Simulation summary

Within PET-OMat-S (machine-learned potential), D019 Ti₃Ga (biaxial ε∥ = -1.5%, (0001) plane) is found to have a wavenumber of the lowest-lying optical phonon at the Brillouin zone centre (negative if imaginary) of 133.1 cm^-1.

Hf₂SnGeO₈ (space group Cmm2, orthorhombic) was studied in MACE-MPA-0 (machine-learned potential), where its wavenumber of the lowest-lying optical phonon at the Brillouin zone centre (negative if imaginary) equals 104.6 cm^-1.

1T-HfSe2 (space group P-3m1) (+1.5% biaxial strain in the (0001) plane) was studied in rev-vdW-DF2, where its wavenumber of the lowest-lying optical phonon at the Brillouin zone centre (negative if imaginary) equals 95.54 cm^-1.

Within DFT (PBEsol), YScN2 (space group P4/mmm) is found to have a wavenumber of the lowest-lying optical phonon at the Brillouin zone centre (negative if imaginary) of -133.9 cm^-1.

Sb4Bi3Br3 (space group C2/m) was studied in PET-OMat-S (machine-learned potential), where its wavenumber of the lowest-lying optical phonon at the Brillouin zone centre (negative if imaginary) equals -50.15 cm^-1.

Within DFT (PBEsol), CaCN₂ (space group R3̄m, rhombohedral) (biaxial ε∥ = -1%, (0001) plane) is found to have a wavenumber of the lowest-lying optical phonon at the Brillouin zone centre (negative if imaginary) of 252.8 cm^-1, an orientationally averaged electronic relative permittivity εr,∞ of 3.483 and a n∞ (orientational average) of 1.866.

Within GFN1-xTB (tight binding), Ge₇Si (space group P3m1, trigonal) is found to have a wavenumber of the lowest-lying optical phonon at the Brillouin zone centre (negative if imaginary) of 43.11 cm^-1.

Within DFT (PBEsol), RbNbO₃ (space group Pm, monoclinic) (at the lattice parameters of KNbO₃) is found to have a wavenumber of the lowest-lying optical phonon at the Brillouin zone centre (negative if imaginary) of -30.85 cm^-1, an orientationally averaged electronic relative permittivity εr,∞ of 5.818 and a n∞ (orientational average) of 2.412.

GeSi₇ (space group P4̄m2, tetragonal) ((001)-plane biaxial strain: -3%, cell clamped out of plane) was studied in Tersoff (force field), where its wavenumber of the lowest-lying optical phonon at the Brillouin zone centre (negative if imaginary) equals 135.4 cm^-1.

A two-dimensional (2D) nanosheet of GaSe (uniaxial Δa/a0 = +1.5% at fixed transverse dimensions, with a the shortest lattice vector) was studied in r2SCAN meta-GGA, where its wavenumber of the lowest-lying optical phonon at the Brillouin zone centre (negative if imaginary) equals 55.86 cm^-1.

Mg3Zn3TeS2Se3 (space group P31m) was studied in PET-OMat-S (machine-learned potential), where its wavenumber of the lowest-lying optical phonon at the Brillouin zone centre (negative if imaginary) equals 53.22 cm^-1.

InY₂AlN₄ (space group P3m1, trigonal) was studied in PET-OMat-S (machine-learned potential), where its wavenumber of the lowest-lying optical phonon at the Brillouin zone centre (negative if imaginary) equals 56.05 cm^-1.

Within CHGNet 0.3.0 (machine-learned potential), CdHgNi₄O₈ (space group F4̄3m, cubic) is found to have a wavenumber of the lowest-lying optical phonon at the Brillouin zone centre (negative if imaginary) of 65.90 cm^-1.

Within DFT (PBEsol), AlNO4 (space group P3121) is found to have a wavenumber of the lowest-lying optical phonon at the Brillouin zone centre (negative if imaginary) of 87.66 cm^-1.

In₂Ga₃P₅ (space group R3m, rhombohedral) was studied in PET-OMat-S (machine-learned potential), where its wavenumber of the lowest-lying optical phonon at the Brillouin zone centre (negative if imaginary) equals 41.87 cm^-1.

K₂ClBr (space group P4/mmm, tetragonal) was studied in PBE+D3, where its wavenumber of the lowest-lying optical phonon at the Brillouin zone centre (negative if imaginary) equals 48.51 cm^-1, its orientationally averaged electronic relative permittivity εr,∞ equals 2.391, its n∞ (orientational average) equals 1.546 and its linear birefringence (e-ray index minus o-ray index) equals 0.000.

hcp Hf (space group P63/mmc) was studied in DFT (PBEsol), where its wavenumber of the lowest-lying optical phonon at the Brillouin zone centre (negative if imaginary) equals 79.78 cm^-1.

BiRuTi₂O₆ (space group R3, rhombohedral) was studied in SevenNet-l3i5 (machine-learned potential), where its wavenumber of the lowest-lying optical phonon at the Brillouin zone centre (negative if imaginary) equals 57.70 cm^-1.

SiO₂ (space group P6₃22, hexagonal) (under 4 GPa pressure) was studied in Tersoff (force field), where its wavenumber of the lowest-lying optical phonon at the Brillouin zone centre (negative if imaginary) equals -212.0 cm^-1.

fluorite-type CoSi₂ ((111)-plane biaxial strain: -2.25%, cell clamped out of plane) was studied in DFT (PBEsol), where its wavenumber of the lowest-lying optical phonon at the Brillouin zone centre (negative if imaginary) equals 366.4 cm^-1.

L10 AuCu (space group P4/mmm) was studied in DFT (PBE), where its wavenumber of the lowest-lying optical phonon at the Brillouin zone centre (negative if imaginary) equals 143.4 cm^-1.

K3Cl2Br (space group P-3m1) (-1% biaxial strain in the (0001) plane) was studied in CHGNet 0.3.0 (machine-learned potential), where its wavenumber of the lowest-lying optical phonon at the Brillouin zone centre (negative if imaginary) equals 58.16 cm^-1.

fluorite CdF₂ was studied in DFT (PBE), where its wavenumber of the lowest-lying optical phonon at the Brillouin zone centre (negative if imaginary) equals 196.4 cm^-1, its orientationally averaged electronic relative permittivity εr,∞ equals 2.849, its n∞ (orientational average) equals 1.688 and its linear birefringence (e-ray index minus o-ray index) equals 0.000. In experiments on it, the electronic permittivity is 2.4 (fluorite, 80 K) and the refractive index is 1.56 (at 589 nm, 298 K).

Hf₂Au (space group I4/mmm, tetragonal) was studied in DFT (PBEsol), where its wavenumber of the lowest-lying optical phonon at the Brillouin zone centre (negative if imaginary) equals 94.85 cm^-1.

Within PET-OMat-S (machine-learned potential), WVN₂ (space group P6₃/mmc, hexagonal) is found to have a wavenumber of the lowest-lying optical phonon at the Brillouin zone centre (negative if imaginary) of 90.60 cm^-1.

B₂NP (space group P4̄m2, tetragonal) was studied in PBE+D3(BJ), where its wavenumber of the lowest-lying optical phonon at the Brillouin zone centre (negative if imaginary) equals 415.9 cm^-1.

CdI2-type HfS₂ was studied in PET-OMat-S+D3(BJ) (machine-learned potential), where its wavenumber of the lowest-lying optical phonon at the Brillouin zone centre (negative if imaginary) equals 140.4 cm^-1.

InGaAs2 (space group P3m1) was studied in PET-OMat-S (machine-learned potential), where its wavenumber of the lowest-lying optical phonon at the Brillouin zone centre (negative if imaginary) equals 43.63 cm^-1.

Within PET-OMat-S (machine-learned potential), Mn₆ZnGeC₂ (space group P4/mmm, tetragonal) is found to have a wavenumber of the lowest-lying optical phonon at the Brillouin zone centre (negative if imaginary) of 114.0 cm^-1.

Mg3ZnS4 (space group Pm-3m) (-1.5% biaxial strain in the (001) plane) was studied in RPBE (remark: doubtful), where its wavenumber of the lowest-lying optical phonon at the Brillouin zone centre (negative if imaginary) equals -58.00 cm^-1.

Within PET-OMAD-S (machine-learned potential), 2H delafossite CuInO₂ is found to have a wavenumber of the lowest-lying optical phonon at the Brillouin zone centre (negative if imaginary) of 25.70 cm^-1.

Within DFT (PBEsol), TiC (space group P6₃mc, hexagonal) (at the lattice parameters of SnC) is found to have a wavenumber of the lowest-lying optical phonon at the Brillouin zone centre (negative if imaginary) of 173.2 cm^-1.